Relaxed structures from a DFT study of these cases:
- N on O's site with added F near the interface of amorphous HfO2 on amorphous In2O3
- N on O's site near the interface of amorphous HfO2 on amorphous In2O3

They can include metastable forms and reference structures, such as a clean host or a free molecule. Learned potentials proposed many of the starting structures, and made any amorphous part.

A periodic cell (FHf40In52NO157, charge +2), relaxed in r2SCAN:
251
Lattice="11 0 0 0 11 0 0 0 26.2338" pbc="T T T"
O 10.878 9.425 0.002
Hf 5.264 5.424 0.132
O 10.985 4.431 0.199
O 9.504 7.155 0.334
Hf 7.752 8.159 0.27
O 5.791 9.47 0.278
O 1.073 0.771 0.545
In 9.776 0.173 0.606
O 7.673 0.853 0.717
O 3.7 6.495 0.667
In 1.616 5.638 0.814
O 2.717 3.634 0.982
O 2.683 9.579 1.178
In 0.694 2.801 1.337
In 5.725 0.365 1.42
In 4.341 8.34 1.439
O 3.763 1.223 1.596
O 8.705 9.48 1.642
O 9.879 1.877 1.875
In 7.953 2.861 1.944
O 5.566 4.788 1.98
O 6.657 7.624 1.977
In 10.667 8.447 1.96
O 1.183 7.092 2.373
In 2.125 0.136 2.483
O 6.075 2.144 2.554
In 4.194 3.147 2.596
O 0.788 4.517 2.671
O 8.314 4.729 3.057
O 0.264 10.151 3.207
O 1.27 1.876 3.316
In 6.617 6.043 3.327
O 5.72 10.29 3.329
In 7.542 9.134 3.389
O 4.217 7.729 3.468
In 10.244 5.542 3.601
O 9.581 7.608 3.641
In 2.47 6.608 3.936
In 10.218 1.372 3.971
O 8.228 2.009 3.959
O 3.383 4.629 4.065
O 4.295 2.138 4.539
In 1.496 3.614 4.504
In 6.388 1.027 4.567
O 2.742 10.649 4.594
O 6.955 7.641 4.82
O 10.345 3.421 4.902
O 8.136 10.496 4.85
In 4.383 9.256 4.953
O 0.924 5.683 5.142
In 8.19 3.765 5.16
O 6.348 5.111 5.194
In 0.921 9.712 5.187
O 2.386 8.112 5.49
O 9.128 5.645 5.649
In 4.743 3.883 5.66
In 9.04 7.699 5.685
O 10.734 0.504 5.821
O 6.665 2.599 6.018
In 3.3 1.083 6.131
O 5.165 10.906 6.192
O 1.845 2.739 6.409
In 6.089 6.715 6.619
O 10.652 8.855 6.622
In 10.775 4.931 6.777
In 8.973 10.562 6.757
O 4.238 5.502 7.016
O 4.764 8.341 6.957
In 2.888 7.065 7.217
O 7.965 8.666 7.202
O 4.261 2.648 7.355
In 0.366 1.664 7.556
O 2.035 0.041 7.707
O 10.044 3.259 7.763
O 7.541 0.494 8.025
In 6.199 2.096 8.001
O 1.536 5.397 7.994
In 5.802 9.92 8.135
In 2.886 3.835 8.371
O 9.671 6.015 8.386
O 10.179 0.066 8.552
O 6.641 6.62 8.601
In 0.583 9.528 8.638
O 7.042 3.784 8.75
O 1.966 7.947 8.834
In 8.386 7.676 9.023
O 5.011 0.743 9.152
O 1.581 2.331 9.299
In 8.977 4.157 9.378
In 0.526 6.383 9.603
In 2.861 0.601 9.651
O 7.228 9.476 9.725
O 10.32 8.197 9.843
In 5.892 5.141 9.856
In 8.56 0.329 9.974
O 4.054 4.246 10.018
O 4.466 9.486 10.141
O 9.409 2.297 10.462
O 1.528 10.11 10.558
O 10.561 4.895 10.683
In 2.878 8.316 10.798
O 4.719 6.731 10.908
In 0.381 2.923 10.986
O 7.868 7.359 11.248
In 6.017 8.381 11.197
In 5.349 0.386 11.288
O 7.447 4.58 11.348
O 1.74 6.66 11.411
O 7.254 1.122 11.523
O 3.509 1.15 11.556
O 9.434 10.337 11.739
In 9.691 8.23 11.848
In 3.551 5.27 11.902
O 1.9 4.04 11.975
In 8.254 2.82 12.321
In 0.512 10.609 12.448
O 0.905 1.611 12.522
O 6.06 9.93 12.613
In 0.318 5.317 12.832
In 7.695 5.975 12.873
O 10.146 3.579 12.974
In 2.89 2.401 13.144
O 4.546 3.696 13.051
N 3.368 8.82 13.061
F 5.816 7.424 13.227
O 0.197 8.693 13.191
O 9.628 6.644 13.265
O 2.663 9.783 13.314
In 7.915 10.673 13.283
O 9.026 1.415 13.87
O 7.041 3.135 14.081
O 3.868 5.912 14.18
Hf 10.949 2.256 14.468
O 1.467 3.607 14.476
O 0.415 0.219 14.551
O 3.636 1.059 14.662
O 6.884 5.632 14.696
O 0.778 6.242 14.684
O 8.757 9.11 14.665
Hf 5.38 4.124 14.824
Hf 4.495 7.838 14.906
Hf 10.571 7.932 14.988
O 6.918 0.26 15.14
Hf 2.342 5.243 15.507
In 2.152 10.689 15.451
Hf 7.924 2.103 15.614
O 9.69 3.353 15.698
O 1.316 8.661 15.655
O 6.208 8.156 15.778
O 3.955 9.619 15.836
O 3.588 3.663 15.937
Hf 4.993 0.515 16.106
O 5.896 2.472 16.283
O 9.264 6.348 16.255
O 3.333 6.986 16.404
Hf 8.107 9.917 16.445
O 9.149 0.686 16.527
O 0.934 1.822 16.507
Hf 7.219 6.625 16.508
O 5.659 5.238 16.739
O 10.132 9.36 16.963
Hf 9.418 4.551 17.267
O 1.635 4.781 17.342
Hf 2.178 8.243 17.443
O 6.242 10.489 17.411
O 7.997 3.117 17.488
Hf 10.92 0.448 17.586
O 3.652 0.949 17.568
Hf 2.522 2.853 17.587
O 7.873 8.228 17.728
O 1.65 10.249 17.679
Hf 6.199 3.865 18.02
O 0.583 7.257 18.129
O 7.647 5.478 18.287
O 4.347 3.236 18.515
O 10.567 4.264 18.816
Hf 9.877 8.433 18.811
O 8.462 10.242 18.82
O 1.424 1.407 18.996
O 9.98 1.446 19.055
Hf 6.551 9.506 19.095
O 3.086 8.845 19.227
Hf 1.169 5.604 19.398
O 5.803 7.673 19.396
Hf 2.922 10.952 19.362
O 3.102 6.106 19.547
O 2.089 3.666 19.594
O 4.946 10.541 19.869
O 8.988 7.072 19.95
Hf 0.206 2.74 20.149
O 6.052 4.341 20.092
O 10.592 9.744 20.12
Hf 7.09 6.255 20.274
Hf 8.837 0.477 20.438
Hf 4.042 3.468 20.481
O 7.142 1.658 20.567
Hf 3.991 7.467 20.558
O 0.478 7.222 20.669
O 3.65 1.501 20.761
O 7.147 10.088 21.042
O 0.284 4.737 21.184
O 1.942 10.541 21.223
O 9.532 2.327 21.342
O 8.397 4.98 21.312
Hf 5.579 0.601 21.525
O 5.445 6.527 21.623
Hf 0.846 8.907 21.734
Hf 7.407 3.335 21.829
O 3.168 4.558 21.915
Hf 9.848 6.389 21.864
O 1.062 2.27 21.979
O 7.764 7.45 22.023
O 5.332 2.695 22.14
O 2.747 7.823 22.106
O 9.313 10.935 22.323
O 9.995 8.379 22.633
O 4.231 10.738 22.715
Hf 2.447 0.888 22.812
Hf 8.009 9.408 22.885
Hf 1.29 4.285 23.015
O 6.455 4.631 23.224
Hf 10.205 1.591 23.263
O 0.478 6.252 23.305
O 6.75 0.168 23.476
O 8.184 2.624 23.485
Hf 4.406 4.247 23.543
Hf 6.586 6.633 23.512
O 6.165 8.663 23.708
O 0.791 0.402 23.815
O 2.937 2.68 23.783
O 10.701 3.469 23.916
O 8.979 6.189 23.932
O 1.147 8.838 23.855
Hf 2.617 7.166 24.119
O 4.645 6.235 24.211
O 2.524 5.103 24.402
Hf 5.021 10.18 24.545
Hf 10.446 7.741 24.729
O 3.125 0.296 24.843
O 8.593 8.935 24.802
O 9.307 0.955 24.976
O 3.519 8.783 24.979
Hf 7.375 1.65 25.075
In 9.363 4.551 25.196
O 4.913 3.705 25.45
O 5.442 1.022 25.539
Hf 1.764 9.985 25.569
O 6.795 6.533 25.662
O 1.24 7.204 25.68
In 3.468 2.116 25.862
O 7.839 3.462 26.108

A periodic cell (Hf40In52NO157, charge +5), relaxed in r2SCAN:
250
Lattice="11 0 0 0 11 0 0 0 26.2338" pbc="T T T"
Hf 5.198 5.456 0.118
O 10.916 4.442 0.194
O 9.437 7.18 0.305
Hf 7.689 8.194 0.284
O 5.716 9.501 0.276
O 0.993 0.813 0.523
In 9.703 0.197 0.579
O 3.61 6.531 0.57
O 7.608 0.905 0.704
In 1.538 5.661 0.823
O 2.659 3.678 0.938
O 2.623 9.662 1.14
In 0.635 2.819 1.322
In 5.66 0.402 1.384
In 4.223 8.361 1.37
O 3.712 1.281 1.581
O 8.665 9.521 1.618
O 9.825 1.881 1.892
In 7.915 2.825 1.942
O 5.454 4.856 1.981
O 6.625 7.628 1.979
In 10.622 8.45 1.954
O 1.216 7.165 2.326
In 2.099 0.167 2.491
O 6.006 2.216 2.541
In 4.107 3.217 2.568
O 0.748 4.537 2.652
O 8.198 4.635 3.102
O 0.26 10.156 3.208
O 1.228 1.897 3.305
In 6.544 6.057 3.346
In 7.476 9.143 3.333
O 5.746 10.358 3.316
O 4.145 7.761 3.398
O 9.501 7.468 3.491
In 10.151 5.473 3.586
In 10.205 1.3 3.949
In 2.406 6.623 3.931
O 8.168 1.774 4.041
O 3.327 4.658 4.071
In 6.168 1.159 4.468
O 4.189 2.181 4.534
In 1.441 3.629 4.497
O 2.742 10.638 4.59
O 10.254 3.42 4.849
O 6.812 7.685 4.825
In 4.381 9.221 4.905
O 8.666 9.889 4.855
In 8.139 3.723 5.146
O 0.839 5.679 5.102
O 6.303 5.124 5.224
In 0.911 9.685 5.181
In 8.974 7.807 5.535
O 2.391 8.102 5.508
In 4.672 3.911 5.673
O 9.027 5.706 5.674
O 10.8 0.522 5.824
O 6.563 2.633 5.973
In 3.268 1.068 6.127
O 5.223 10.915 6.062
O 1.851 2.783 6.404
In 10.696 4.954 6.741
In 6.082 6.683 6.671
O 10.677 8.818 6.678
In 9.109 10.538 6.762
O 4.789 8.345 6.95
O 4.209 5.508 7.027
In 2.89 7.102 7.259
O 7.901 8.608 7.303
O 4.241 2.612 7.417
In 0.397 1.664 7.553
O 2.052 0.05 7.685
O 10.048 3.221 7.724
In 6.06 9.868 7.832
In 6.191 1.976 7.908
O 1.492 5.445 7.916
O 7.626 0.451 7.956
In 2.845 3.889 8.311
O 9.656 5.876 8.432
O 10.23 0.016 8.567
In 0.643 9.485 8.617
O 7.068 3.659 8.675
O 6.492 6.672 8.805
O 4.998 0.44 8.95
O 2.053 7.955 8.939
In 8.512 7.506 8.966
O 1.617 2.34 9.28
In 9.029 4 9.405
In 2.897 0.655 9.599
In 0.571 6.305 9.602
O 7.061 9.63 9.832
O 3.935 4.623 9.917
In 5.957 4.864 9.903
O 10.384 8.132 9.851
In 8.685 0.158 10.035
O 9.433 2.108 10.471
O 1.508 10.236 10.517
O 10.657 4.756 10.647
O 4.465 9.202 10.64
In 6.048 7.926 10.683
In 5.528 0.034 10.984
In 0.439 2.77 11.01
O 7.992 7.252 11.101
In 2.6 8.499 11.062
O 7.63 4.31 11.237
O 3.878 1.207 11.372
O 1.707 6.647 11.408
O 5.494 6.149 11.615
O 7.294 0.801 11.741
O 9.613 10.194 11.811
O 1.977 3.937 11.89
In 3.494 5.349 11.908
In 9.747 8.046 11.887
In 8.334 2.639 12.315
O 1.12 1.43 12.543
In 7.547 5.789 12.709
O 6.616 9.202 12.749
In 0.75 10.374 12.651
O 10.276 3.35 12.849
In 0.291 5.173 12.85
In 3.078 2.346 12.969
O 2.594 9.292 13.059
O 4.467 3.922 13.242
O 9.533 6.361 13.185
O 0.052 8.491 13.415
In 8.234 10.611 13.398
O 5.05 8.12 13.579
O 2.963 6.296 13.833
N 5.94 8.931 13.81
O 9.149 1.394 13.935
O 7.22 3.299 14.074
Hf 0.113 2.114 14.375
O 1.478 3.63 14.359
O 3.763 1.154 14.601
O 6.603 5.902 14.563
Hf 3.112 8.174 14.628
O 0.506 0.074 14.666
O 8.703 9.069 14.831
Hf 5.504 4.085 14.908
O 7.011 0.302 15.108
O 0.315 5.978 15.199
Hf 10.479 7.945 15.259
Hf 2.263 5.175 15.436
O 9.928 3.313 15.535
Hf 8.095 2.268 15.646
O 1.41 8.592 15.713
In 2.267 10.981 15.727
O 3.963 9.68 15.822
O 3.563 3.746 15.993
Hf 5.11 0.577 16.052
O 6.031 2.507 16.304
O 9.114 6.531 16.375
O 3.175 6.897 16.372
O 1.034 1.759 16.461
Hf 7.116 6.579 16.518
O 9.185 0.799 16.613
Hf 8.093 10.053 16.553
O 5.594 5.166 16.682
Hf 10.159 4.799 16.785
O 10.063 9.292 17.041
O 8.145 3.764 17.117
O 1.31 4.596 17.191
O 6.934 8.416 17.156
O 3.548 0.96 17.437
O 6.309 10.857 17.502
Hf 10.949 0.473 17.632
Hf 2.571 2.888 17.611
Hf 2.242 8.081 17.678
O 1.566 10.141 17.811
O 0.469 7.175 18.037
Hf 6.323 3.962 18.064
O 7.191 5.814 18.392
O 4.407 3.242 18.507
O 10.43 4.361 18.769
O 8.392 10.005 18.787
O 9.905 1.443 19.037
O 1.367 1.476 18.971
Hf 10.018 8.469 19.012
Hf 6.375 9.588 19.072
O 2.848 6.432 19.199
O 3.138 8.94 19.329
Hf 2.866 0.002 19.421
Hf 1.005 5.612 19.408
O 2.074 3.781 19.524
O 5.639 7.82 19.559
O 4.896 10.743 19.817
O 8.786 7.277 19.895
Hf 0.084 2.813 20.094
O 6.03 4.354 20.148
O 10.53 9.924 20.227
Hf 6.947 6.35 20.344
Hf 8.766 0.462 20.421
O 7.098 1.712 20.522
Hf 4.04 3.474 20.471
O 0.3 7.396 20.562
Hf 3.854 7.425 20.598
O 3.533 1.564 20.796
O 7.072 10.14 20.999
O 0.204 4.824 21.146
O 1.891 10.586 21.22
O 9.452 2.375 21.294
O 8.356 5.07 21.272
Hf 5.549 0.672 21.548
O 5.31 6.543 21.668
Hf 7.377 3.404 21.786
O 3.153 4.713 21.778
Hf 0.788 9.002 21.826
O 0.983 2.361 21.907
Hf 9.728 6.489 21.894
O 5.29 2.737 22.128
O 7.684 7.509 22.065
O 2.607 7.855 22.104
O 9.186 0.025 22.321
O 9.907 8.474 22.646
O 4.161 10.793 22.689
Hf 2.394 0.985 22.775
Hf 7.914 9.476 22.903
Hf 1.224 4.345 22.956
Hf 10.129 1.669 23.235
O 6.411 4.707 23.184
O 0.392 6.338 23.229
O 6.67 0.232 23.443
O 8.126 2.689 23.463
Hf 4.35 4.354 23.484
Hf 6.526 6.691 23.563
O 0.713 0.457 23.731
O 2.875 2.789 23.687
O 6.074 8.727 23.696
O 10.643 3.554 23.871
O 8.911 6.243 23.928
O 1.08 8.899 23.889
O 4.59 6.301 24.23
Hf 2.543 7.225 24.162
O 2.47 5.167 24.309
Hf 4.941 10.239 24.528
Hf 10.366 7.801 24.744
O 3.046 0.407 24.801
O 8.5 8.99 24.806
O 9.248 1.028 24.961
O 3.438 8.868 24.982
Hf 7.317 1.73 25.061
In 9.302 4.605 25.199
O 4.863 3.76 25.38
O 5.386 1.071 25.521
Hf 1.688 10.102 25.567
O 6.739 6.563 25.67
O 1.139 7.18 25.654
In 3.435 2.195 25.822
O 7.778 3.509 26.11
O 10.822 9.453 26.223

A periodic cell (Hf40In52NO157, charge +5), relaxed in HSE06:
250
Lattice="11 0 0 0 11 0 0 0 26.2338" pbc="T T T"
O 10.813 9.451 0.005
Hf 5.179 5.467 0.126
O 10.928 4.422 0.189
O 9.433 7.181 0.323
Hf 7.692 8.184 0.314
O 5.674 9.491 0.31
O 0.976 0.825 0.527
In 9.691 0.189 0.593
O 3.593 6.531 0.589
O 7.603 0.889 0.713
In 1.523 5.651 0.831
O 2.658 3.666 0.953
O 2.583 9.685 1.133
In 0.626 2.813 1.329
In 5.658 0.398 1.396
In 4.15 8.376 1.354
O 3.715 1.28 1.597
O 8.67 9.516 1.643
O 9.824 1.865 1.905
In 7.922 2.807 1.945
O 5.456 4.864 1.986
O 6.675 7.609 2.011
In 10.632 8.444 1.97
O 1.227 7.151 2.325
In 2.084 0.176 2.491
O 6.013 2.217 2.537
In 4.12 3.222 2.567
O 0.733 4.523 2.655
O 8.219 4.613 3.108
O 0.28 10.134 3.217
O 1.218 1.896 3.31
In 6.589 6.03 3.342
In 7.468 9.139 3.349
O 5.771 10.377 3.33
O 4.109 7.822 3.382
O 9.554 7.444 3.513
In 10.165 5.458 3.61
In 2.411 6.627 3.929
In 10.207 1.329 3.967
O 8.171 1.775 4.049
O 3.326 4.663 4.066
In 6.17 1.174 4.466
O 4.204 2.203 4.533
In 1.454 3.626 4.491
O 2.733 10.65 4.599
O 6.847 7.649 4.824
O 10.258 3.415 4.862
In 4.359 9.244 4.901
O 8.656 9.85 4.875
In 8.144 3.72 5.143
O 0.859 5.653 5.111
O 6.311 5.116 5.218
In 0.914 9.687 5.182
In 8.984 7.788 5.533
O 2.392 8.093 5.508
In 4.677 3.925 5.669
O 9.05 5.69 5.687
O 10.783 0.51 5.82
O 6.575 2.637 5.972
O 5.215 10.924 6.047
In 3.279 1.079 6.117
O 1.857 2.754 6.385
In 10.715 4.928 6.744
In 6.087 6.687 6.655
O 10.693 8.815 6.67
In 9.119 10.508 6.763
O 4.813 8.354 6.925
O 4.228 5.532 7.003
In 2.896 7.093 7.246
O 7.927 8.574 7.323
O 4.253 2.627 7.402
In 0.416 1.634 7.537
O 2.054 0.036 7.67
O 10.093 3.198 7.729
In 6.077 9.862 7.805
O 7.624 0.424 7.926
In 6.197 1.959 7.887
O 1.52 5.416 7.915
In 2.856 3.862 8.332
O 9.677 5.834 8.443
In 0.642 9.461 8.614
O 10.229 10.982 8.564
O 7.087 3.594 8.717
O 6.514 6.642 8.793
O 5.002 0.421 8.918
O 2.053 7.942 8.913
In 8.533 7.453 8.965
O 1.643 2.297 9.268
In 9.058 3.95 9.398
In 2.909 0.609 9.575
In 0.595 6.274 9.59
O 7.048 9.636 9.828
O 3.97 4.59 9.909
In 5.984 4.842 9.896
O 10.402 8.085 9.855
In 8.697 0.126 10.037
O 9.444 2.067 10.46
O 1.516 10.211 10.505
O 10.723 4.685 10.6
O 4.48 9.165 10.642
In 6.06 7.901 10.661
In 5.556 10.999 10.938
In 0.461 2.702 10.99
In 2.608 8.485 11.047
O 8.001 7.268 11.104
O 7.66 4.298 11.229
O 3.905 1.15 11.335
O 1.756 6.616 11.371
O 5.51 6.129 11.589
O 7.302 0.775 11.737
O 9.617 10.173 11.816
O 2.021 3.872 11.858
In 3.51 5.322 11.899
In 9.775 8.026 11.888
In 8.325 2.611 12.297
O 1.152 1.411 12.553
In 7.581 5.775 12.687
In 0.751 10.362 12.674
O 10.271 3.29 12.793
In 0.316 5.092 12.774
O 6.623 9.195 12.773
In 3.129 2.299 12.905
O 2.566 9.267 13.035
O 9.599 6.278 13.075
O 4.47 3.9 13.216
In 8.247 10.605 13.408
O 0.011 8.505 13.451
O 5.053 8.134 13.579
O 2.972 6.308 13.833
N 5.934 8.943 13.804
O 9.147 1.39 13.944
O 7.21 3.287 14.05
O 1.371 3.761 14.321
Hf 0.1 2.138 14.36
O 6.645 5.896 14.535
O 3.756 1.178 14.589
Hf 3.114 8.192 14.624
O 0.515 0.101 14.673
Hf 5.502 4.096 14.882
O 8.696 9.091 14.86
O 7.01 0.317 15.114
O 0.295 6.061 15.314
Hf 10.491 7.995 15.321
Hf 2.233 5.221 15.436
O 9.91 3.337 15.522
Hf 8.088 2.288 15.638
In 2.271 0.019 15.729
O 1.424 8.647 15.725
O 3.959 9.72 15.791
Hf 5.107 0.594 16.042
O 3.526 3.775 15.961
O 6.018 2.531 16.282
O 1.033 1.798 16.443
O 9.09 6.563 16.403
O 3.161 6.941 16.369
Hf 7.099 6.604 16.507
O 9.173 0.828 16.626
O 5.584 5.187 16.641
Hf 8.081 10.081 16.569
Hf 10.156 4.83 16.776
O 8.12 3.794 17.1
O 10.062 9.335 17.069
O 1.31 4.619 17.204
O 6.919 8.441 17.157
O 3.54 0.983 17.419
O 6.296 10.878 17.502
Hf 10.949 0.508 17.621
Hf 2.564 2.918 17.598
Hf 2.231 8.117 17.684
O 1.557 10.176 17.824
Hf 6.302 3.993 18.042
O 0.463 7.221 18.063
O 7.137 5.845 18.384
O 4.394 3.27 18.497
O 10.43 4.378 18.762
O 8.374 10.018 18.8
O 1.368 1.51 18.955
Hf 9.997 8.483 19.037
O 9.915 1.438 19.054
Hf 6.362 9.609 19.076
O 2.832 6.473 19.216
O 3.154 8.973 19.312
Hf 2.858 0.03 19.426
Hf 0.999 5.628 19.407
O 2.072 3.805 19.523
O 5.639 7.846 19.58
O 4.892 10.768 19.828
O 8.767 7.28 19.907
Hf 0.081 2.829 20.097
O 6.029 4.353 20.139
O 10.502 9.925 20.263
Hf 8.765 0.468 20.44
Hf 6.933 6.357 20.35
Hf 4.036 3.486 20.468
O 7.098 1.715 20.552
O 0.274 7.409 20.578
Hf 3.848 7.466 20.603
O 3.525 1.578 20.801
O 7.063 10.151 21.011
O 0.199 4.829 21.14
O 1.883 10.593 21.217
O 9.459 2.367 21.302
O 8.34 5.078 21.28
Hf 5.55 0.679 21.56
O 5.29 6.551 21.665
Hf 7.36 3.414 21.799
O 3.146 4.698 21.785
Hf 0.766 9.014 21.841
O 0.981 2.371 21.91
Hf 9.713 6.495 21.908
O 5.282 2.748 22.126
O 7.671 7.505 22.086
O 2.589 7.875 22.105
O 9.172 0.026 22.341
O 9.891 8.47 22.665
O 4.156 10.811 22.702
Hf 2.395 1.001 22.774
Hf 1.217 4.349 22.95
Hf 7.9 9.477 22.919
Hf 10.12 1.668 23.242
O 6.394 4.715 23.187
O 0.39 6.342 23.22
O 6.658 0.226 23.462
O 8.114 2.675 23.466
Hf 4.333 4.356 23.492
Hf 6.504 6.698 23.578
O 0.716 0.456 23.725
O 2.869 2.794 23.7
O 6.057 8.733 23.704
O 10.634 3.555 23.864
O 1.055 8.896 23.904
O 8.921 6.229 23.951
O 4.576 6.303 24.245
Hf 2.514 7.231 24.162
O 2.465 5.175 24.291
Hf 4.924 10.242 24.541
O 3.042 0.425 24.811
Hf 10.351 7.796 24.758
O 8.481 8.973 24.819
O 9.25 1.024 24.975
O 3.406 8.882 24.985
Hf 7.322 1.719 25.071
In 9.315 4.589 25.204
O 4.853 3.769 25.39
O 5.388 1.066 25.539
Hf 1.661 10.132 25.558
O 6.721 6.571 25.682
O 1.121 7.153 25.653
In 3.446 2.197 25.838
O 7.808 3.488 26.12

A periodic cell (Hf40In52NO157, charge +1), relaxed in HSE06:
250
Lattice="11 0 0 0 11 0 0 0 26.2338" pbc="T T T"
O 10.894 9.502 0.017
Hf 7.708 8.139 0.237
Hf 5.445 5.585 0.275
O 9.51 7.211 0.336
O 5.794 9.496 0.261
O 10.944 4.551 0.409
O 1.052 0.869 0.524
In 9.82 0.227 0.619
O 3.758 6.529 0.55
O 7.731 0.836 0.71
In 1.703 5.726 0.75
O 2.685 3.706 0.972
O 2.766 9.752 1.084
In 0.746 2.883 1.326
In 5.718 0.395 1.358
In 4.251 8.357 1.421
O 3.778 1.335 1.571
O 6.396 7.237 1.618
O 8.629 9.368 1.689
O 9.885 1.983 1.857
In 10.682 8.403 1.928
In 7.936 2.901 1.993
O 5.526 4.694 2.052
O 1.474 7.376 2.132
In 2.106 0.212 2.413
O 6.105 2.091 2.575
In 4.179 3.151 2.644
O 0.997 4.895 2.86
O 8.236 4.764 2.983
O 0.183 10.26 3.067
O 1.345 2.035 3.235
O 5.614 10.279 3.208
In 7.429 9.268 3.331
In 6.51 5.974 3.393
O 4.16 7.656 3.417
In 10.114 5.403 3.567
O 10.006 7.498 3.749
In 2.315 6.58 3.841
In 10.281 1.521 3.879
O 8.244 2.074 4.066
O 3.468 4.599 4.135
O 7.152 7.621 4.439
O 2.661 10.649 4.446
In 6.324 1.044 4.513
O 4.353 2.11 4.595
In 1.553 3.711 4.588
O 10.417 3.519 4.706
In 4.185 9.155 4.874
O 7.848 10.505 4.928
In 0.783 9.723 5.038
O 6.372 5.093 5.379
O 2.187 8.169 5.375
In 8.283 3.652 5.474
O 1.274 5.681 5.568
In 8.916 7.583 5.611
O 10.671 0.56 5.651
O 9.199 5.555 5.654
In 4.75 3.824 5.767
In 3.188 1.003 6.036
O 5.068 10.785 6.114
O 6.673 2.471 6.168
O 1.8 2.663 6.357
O 10.317 8.981 6.442
In 8.952 10.67 6.621
O 4.599 8.008 6.651
In 10.743 5.02 6.971
In 2.578 6.832 7.043
In 5.98 6.408 7.101
O 4.138 5.302 7.21
O 7.538 7.913 7.158
O 1.892 0.022 7.443
O 4.185 2.452 7.429
O 9.626 3.201 7.41
In 0.328 1.673 7.473
In 5.983 1.453 7.804
In 5.731 9.417 7.837
O 1.528 5.119 8.133
O 7.388 10.851 8.05
O 10.097 0.194 8.325
O 10.054 6.512 8.302
In 0.262 9.299 8.45
In 2.967 3.74 8.52
O 7.231 5.236 8.605
O 1.685 7.771 8.712
O 4.74 0.035 8.935
In 8.22 7.216 9.048
O 5.899 7.785 9.143
O 1.517 2.277 9.298
In 8.659 3.548 9.323
In 2.697 0.476 9.406
O 6.596 2.492 9.535
In 0.603 6.067 9.736
O 9.493 8.922 9.652
O 10.409 4.366 10.014
In 8.678 10.88 9.983
O 1.248 10.208 10.098
O 3.999 4.362 10.177
In 6 4.574 10.19
O 9.285 1.862 10.607
In 5.633 0.925 10.777
O 6.728 10.13 10.856
In 0.362 2.9 11.082
O 7.879 7.287 11.149
O 3.646 1.099 11.203
In 5.709 8.135 11.193
O 7.77 4.335 11.342
In 1.833 8.748 11.343
O 0.32 7.276 11.412
O 1.642 4.957 11.514
O 5.656 6.003 11.715
In 9.56 8.28 11.787
N 3.591 7.896 11.986
In 3.629 5.478 12.066
O 9.089 10.266 12.108
In 8.33 2.675 12.443
O 6.723 1.33 12.464
O 1.109 1.794 12.708
In 7.588 5.938 12.777
In 3.162 2.118 12.945
O 10.245 3.722 12.873
In 0.222 5.557 12.982
O 0.903 9.589 13.017
O 4.479 3.647 13.077
In 7.172 10.399 13.111
O 6.119 8.64 13.229
O 3.499 8.475 13.334
O 9.502 6.86 13.436
In 10.366 10.787 13.675
O 9.318 1.564 13.972
O 7.279 3.542 14.234
O 4.046 5.913 14.217
O 1.578 4.048 14.256
O 3.73 0.78 14.414
Hf 0.227 2.634 14.541
In 2.333 10.172 14.455
O 6.569 6.126 14.601
Hf 4.864 7.846 14.739
O 9.12 9.309 14.675
Hf 5.402 4.226 14.815
O 0.808 6.429 14.791
O 7.005 0.238 15.097
O 0.663 0.554 15.124
Hf 10.448 7.852 15.36
Hf 2.473 5.456 15.541
Hf 8.003 2.12 15.592
O 1.217 8.829 15.644
O 9.723 3.519 15.669
O 3.971 9.588 15.793
O 3.634 3.768 15.917
O 6.493 8.417 15.856
Hf 4.957 0.486 16.107
O 5.94 2.466 16.196
O 9.23 6.37 16.303
O 3.458 7.129 16.329
O 9.232 0.698 16.529
Hf 8.133 9.946 16.515
O 0.964 2.46 16.58
Hf 7.228 6.733 16.592
O 5.792 5.222 16.732
O 10.039 9.126 16.986
Hf 0.202 0.749 17.332
Hf 9.424 4.558 17.323
Hf 2.331 8.493 17.293
O 1.851 4.997 17.396
O 6.274 10.608 17.431
O 3.681 1.006 17.52
O 8.068 3.067 17.492
Hf 2.639 3.05 17.633
O 7.862 8.243 17.869
O 1.504 10.321 17.91
Hf 6.293 3.847 18.033
O 0.75 7.4 18.042
O 7.713 5.466 18.306
O 4.474 3.251 18.563
O 10.693 4.365 18.764
O 8.512 10.317 18.781
O 1.585 1.614 18.906
Hf 10.037 8.516 18.936
O 10.166 1.482 18.998
O 3.251 8.971 19.107
Hf 6.607 9.6 19.119
Hf 1.284 5.762 19.337
Hf 2.968 0.067 19.356
O 5.861 7.764 19.398
O 2.198 3.825 19.621
O 3.193 6.218 19.608
O 9.072 7.114 19.949
O 5.003 10.646 19.906
Hf 0.309 2.85 20.108
O 6.138 4.407 20.091
Hf 7.157 6.337 20.267
O 10.511 9.874 20.313
Hf 8.999 0.531 20.394
Hf 4.136 3.573 20.526
O 0.487 7.436 20.546
Hf 4.047 7.639 20.524
O 7.245 1.736 20.586
O 3.699 1.61 20.793
O 7.232 10.166 21.037
O 0.339 4.867 21.136
O 1.977 10.653 21.187
O 9.658 2.391 21.305
O 8.46 5.059 21.312
Hf 5.678 0.695 21.536
O 5.483 6.624 21.549
Hf 7.461 3.423 21.836
Hf 9.934 6.466 21.848
Hf 0.881 9.034 21.773
O 1.15 2.407 21.963
O 3.253 4.648 21.952
O 7.821 7.511 22.024
O 5.411 2.77 22.145
O 2.787 8.002 22.06
O 9.33 0.068 22.367
O 10.026 8.454 22.653
O 4.291 10.858 22.716
Hf 2.541 1.017 22.783
Hf 8.067 9.503 22.879
Hf 1.367 4.397 22.97
O 0.701 6.415 23.126
O 6.474 4.739 23.183
Hf 10.278 1.704 23.252
Hf 6.5 6.763 23.417
O 6.804 0.264 23.487
O 8.27 2.723 23.49
Hf 4.454 4.361 23.614
O 6.173 8.791 23.639
O 0.869 0.504 23.767
O 3.035 2.774 23.793
O 9.274 6.212 23.933
O 1.148 8.951 23.864
O 10.819 3.574 23.968
O 4.607 6.386 24.09
Hf 2.609 7.246 24.058
O 2.541 5.175 24.421
Hf 5.035 10.262 24.544
Hf 10.457 7.829 24.726
O 3.174 0.43 24.846
O 8.576 8.967 24.802
O 3.498 8.902 24.916
O 9.401 1.053 24.988
Hf 7.471 1.704 25.075
In 9.436 4.608 25.246
O 6.913 6.533 25.446
O 5.506 1.122 25.542
O 4.973 3.893 25.526
Hf 1.778 10.129 25.514
O 1.219 7.219 25.604
In 3.562 2.255 25.857
O 7.91 3.496 26.135
